DFT results

PBE0-D3(BJ)/SMD//B3LYP-D4 gives the aqueous cleavage of the Si-O bond of Si(OH)-O at a corner of the prism Si6O9, on the edge between its two triangles, whose other corners bear H (a cluster model of SiO2) by H3PO4 (3 additional explicit water molecules, 1 M etchant, associative mechanism) (remark: this method missed its lab check) a largest free energy barrier at 25 °C measured from the reactants or any preceding minimum of 84.4 kJ mol⁻¹ and a log10 of the pseudo-first-order Eyring rate constant per bond in s⁻¹ at 25 °C and 1 mol/L etchant of -2.0.

ωB97X-D3(BJ) gives gaseous NHCl2⁻ (doublet, in loosely held pieces, anion of: dichloroamine) a harmonic normal-mode frequency no. 1 of 6 counted from the lowest of 82 cm⁻¹, a harmonic normal-mode frequency no. 2 of 6 counted from the lowest of 225 cm⁻¹, a harmonic normal-mode frequency no. 3 of 6 counted from the lowest of 556 cm⁻¹, a harmonic normal-mode frequency no. 4 of 6 counted from the lowest of 767 cm⁻¹, a harmonic normal-mode frequency no. 5 of 6 counted from the lowest of 1408 cm⁻¹ and a harmonic normal-mode frequency no. 6 of 6 counted from the lowest of 2976 cm⁻¹.

DD-r2SCAN predicts that Re at the Ga position in InGaZnO4 (P2/m, #10) (ordered-cation model, N↑ − N↓ equivalent to 1 μB at q = +3 and 2 μB at q = +2) has a (+3/+2) triple donor level above the valence band of 1.53 eV and a (+3/+2) triple donor level below the conduction band of 2.55 eV.

r2SCAN ΔSCF gives an In atom (with a share of the trapped electrons; neighbours O at 2.19, 2.20, 2.23 and 2.25 Å; nearest metal In at 2.89 Å; 4.91 Å from the defect) at interstitial H (charge -1; as a hydroxyl; nearest metals Ga at 2.4 Å, Ga at 2.7 Å, In at 2.7 Å, Ga at 2.8 Å and Ga at 3.1 Å) in amorphous oxide with a metal composition of In:Ga:Zn = 2:1:1 (remark: not checked against measurements; a learned potential made the glass; the structure isn't a minimum in HSE06; it may ionize in a larger cell; metals trap two of the electrons, and in HSE06 such forms are almost never as stable as charge +1; without the cell's charged background, about 0.2 eV higher per unit of positive charge) a core-electron binding energy shift ΔCEBE of In 3d from the In mean in the defect-free film of -0.46 eV.

HSE06-D3(BJ)//r2SCAN+rVV10 gives the reaction C2H5* → C2H5(g) (desorption of a radical) at a surface N adatom on AlN(0001)-(2×2) with N_ad atoms on an otherwise H-covered surface (H adsorbed on a neighbouring Al atom, 1.00 nm² slab cell) (remark: not checked against measurements) an energy of desorption of 4.20 eV.

HSE06-D3//r2SCAN+rVV10 predicts that CH4 adsorbed on α-cristobalite SiO2(101) with 4.9 F per nm² (molecularly adsorbed at 0.61 per nm²) (remark: not checked against measurements) has a ΔE_ads (negative means binding) of -0.16 eV.

LAK on r2SCAN geometries predicts that a Zn atom (bonded to 4 O; to 5 O without the defect; 3.89 Å from the defect) at an O vacancy holding one H (charge -1; as H on metal; the missing O was bonded to 1 Ga and 3 Zn; nearest metals Ga at 1.8 Å, Zn at 1.9 Å, Zn at 2.2 Å, Zn at 2.6 Å and Zn at 3.3 Å) in amorphous oxide with a metal composition of In:Ga:Zn = 1:3:6 (remark: such values missed their lab check; a learned potential made the glass; metals trap two of the electrons, and in HSE06 such forms are almost never as stable as charge +1) has a ⁶⁷Zn quadrupole coupling constant (C_Q) of -17.2 MHz.

RPBE//rev-vdW-DF2 gives the CH3NCH/Ir(111) adsorption system (remark: the same calculation in rev-vdW-DF2 missed its lab check) a formation energy E_f with respect to gaseous CH4, NH3 and H2 of 2.47 eV.

RPBE//r2SCAN+rVV10 gives the reaction SiHCl3(g) → SiHCl2* + Cl* (dissociative adsorption) at the two atoms of one dimer (bare Si and bare Si) on Si0.25Ge0.75(001) 2×1 surface with spectator H adatoms away from the reaction site, its in-plane lattice fixed to that of Si (−3.0% strain) (cell cross-section 2.36 nm² parallel to the surface) (remark: not checked against measurements; one random arrangement of the alloy) an energy of adsorption before reaction, with negative values for bound states of 0.33 eV and an E(product) − E(separated reactants) of -1.48 eV.

transition-state theory on rev-vdW-DF2//r2SCAN+rVV10 gives the reaction C2H4(g) → C2H4* (addition to dangling bonds; one C atom bonds to each site) at the two atoms of one dimer (bare Ge and bare Ge) on clean Ge(001)-2x1 (cell cross-section 2.56 nm² parallel to the surface) (remark: r2SCAN+rVV10 missed its lab check on barriers) a log₁₀ of the rate of crossing the barrier from the gas, per free site, in s⁻¹, at p = 1 Torr and T = 300 °C of 3.3, a log₁₀ of the rate of crossing the barrier from the gas, per free site, in s⁻¹, at p = 1 Torr and T = 400 °C of 3.1, a log₁₀ of the rate of crossing the barrier from the gas, per free site, in s⁻¹, at p = 1 Torr and T = 500 °C of 2.9, a log10(k/s⁻¹) from the adsorbed state at 300 °C of 9.5, a log10(k/s⁻¹) from the adsorbed state at 400 °C of 9.9 and a log10(k/s⁻¹) from the adsorbed state at 500 °C of 10.2.

DD-PBE0 on HSE06 geometries predicts that a vacancy of N next to interstitial H in Si2N2O (Cmc21) (charge +1, spin 1/2, about C1 symmetry, nucleus: Si with 1 O at 1.60 Å and 2 N at 1.69 to 1.71 Å, with the most spin) (remark: this charge is never the stable one; the isotropic part lacks core polarization) has an A_iso(²⁹Si) of -328 MHz and a ²⁹Si anisotropic HFCC A_aniso (A∥ = A_iso + 2A_aniso) of -30.0 MHz.

ωB97X-D3(BJ) predicts that gaseous MnCl⁻ (sextet, anion of: manganese monochloride) has a zero-point energy of 0.014 eV and an ωe of 223 cm⁻¹.

r2SCAN+rVV10 predicts that a free-standing (-101) slab of monoclinic (P21/c) Hf0.5Zr0.5O2 with 10 cation layers (alternating Hf/Zr atomic layers, clean surfaces) (remark: this method missed its lab check) has a percent change in the distance between cation planes 1 and 2 with respect to the bulk (counting inward from each surface and averaging the two) of -9.6 %, a percent change in the distance between cation planes 2 and 3 with respect to the bulk (counting inward from each surface and averaging the two) of -1.7 %, a percent change in the distance between cation planes 3 and 4 with respect to the bulk (counting inward from each surface and averaging the two) of 1.0 %, a percent change in the distance between cation planes 4 and 5 with respect to the bulk (counting inward from each surface and averaging the two) of -0.8 % and a percent change in the distance between cation planes 5 and 6 with respect to the bulk (counting inward from each surface and averaging the two) of -0.3 %.

r2SCAN meta-GGA predicts that wurtzite GaN containing 25 at.% scandium relative to total cations ((0001) film, 0% epitaxial strain, one Ga36Sc12N48 SQS supercell) (remark: not checked against measurements) has an a of 3.273 angstrom and a cell parameter c of 5.206 angstrom.

r2SCAN meta-GGA predicts that wurtzite GaN co-doped with Mg (4.17% of cation sites) and Ge (4.17% of cation sites) (stress-free, Ga44Mg2Ge2N48 SQS supercell, one configuration) (remark: not checked against measurements) has a c-axis longitudinal acoustic velocity with piezoelectric stiffening of 8.12 km s⁻¹.

rev-vdW-DF2 gives the band of the symmetric N-H stretch of weakly hydrogen-bonded NH2 bonded to Si (one mode per cell) at the reacting site after the step N-MoCl4* + NH3 → N-MoCl3(NH2)* + HCl (earlier: MoCl5 binds at N-H and loses Cl as HCl; one surface proton had also moved) on β-Si3N4(0001) with 6.0 NH2/nm² and 6.0 NH/nm² (cell covering 1.5 square nanometres) (remark: such values missed their lab check in r2SCAN+rVV10; the product may have lower forms) a harmonic wavenumber of 3378 cm⁻¹.

LDA on r2SCAN+rVV10 geometries gives a free-standing (010) slab of monoclinic (P21/c) ZrO2 with 6 cation layers (H2O uptake: 2 per 27 Å² per face) (remark: not checked against measurements) an E_rel w.r.t. monoclinic P21/c bulk and H2O(g) at 0 K of -135.1 meV per cation.

r2SCAN on HSE06 geometries gives substitutional Ag in diamond cubic Si (charge -2, spin 1/2, about C1 symmetry, nucleus: Si with 4 Si at 2.36 to 2.37 Å, 5.84 Å from the atom with the most spin) (remark: rough, as it's sensitive to the k-mesh; the isotropic part lacks core polarization) an A_iso(²⁹Si) of -22.7 MHz and a ²⁹Si anisotropic HFCC A_aniso (A∥ = A_iso + 2A_aniso) of -3.42 MHz.

r2SCAN+rVV10 on r2SCAN geometries predicts that Na_i in amorphous WO3 (q = +1, midgap Fermi level, mean over the most stable site in each supercell) (remark: not checked against measurements; a learned potential made the glass) has a solution energy with respect to elemental bulk Na of -4.63 eV and an incorporation energy relative to an isolated Na atom of -5.76 eV.

DD-r2SCAN predicts that S at the O position in alpha-Al2O3 (spin magnetic moments of 0 and 1 μB in charge states +4 and +3, respectively) (remark: it has rearranged away from the named sites; one charge is never the lowest (negative U); an unsure charge correction; such values missed their lab check) has a structural relaxation energy of the q = +4 state from the atomic positions of the q = +3 state of 3.06 eV, a SHR in charge state +4, from the geometry of charge state +3 of 49, an effective phonon energy ħΩ in charge state +4, along the +4/+3 configuration coordinate of 58 meV, a structural relaxation energy of the q = +3 state from the atomic positions of the q = +4 state of 2.40 eV, a SHR in charge state +3, from the geometry of charge state +4 of 54 and an effective phonon energy ħΩ in charge state +3, along the +4/+3 configuration coordinate of 40 meV.

LAK gives CaPdIn2 (Cmcm, #63) (at the r2SCAN equilibrium geometry, lattice constants ordered a < c < b) a vF (Fermi-surface average) of 7.68 ×10⁵ m/s.

optB86b-vdW on r2SCAN geometries predicts that Pt diffusion via vacancies in TiC (Fm-3m, #225) (replacing carbon, with a carbon-site vacancy as its partner) (remark: not checked against measurements) has an Eb(solute–vacancy), with Eb > 0 for attraction of 0.24 eV.

r2SCAN-D4//ωB97X-D3(BJ) gives the gas-phase dissociative ionization e⁻ + 4-CF3C6H4NH2 → C7H6F2N (SMILES Nc1ccc([C](F)F)cc1) + F⁺ + 2 e⁻ (parent molecule: 4-(trifluoromethyl)aniline) a thermochemical threshold at 0 K of 22.44 eV.

HSE06 hybrid DFT predicts that a Hf atom (bonded to 5 O at 1.89 to 2.17 Å; 2.8 Å into the amorphous Hf0.5Zr0.5O2 from the SiO2/Hf0.5Zr0.5O2 interface nearest the channel's lower face) in a stack of Hf0.5Zr0.5O2/SiO2/(001) Si heterostructure (remark: one small model of the interface) has an IAO partial charge on Hf in the ground state of 1.59 e.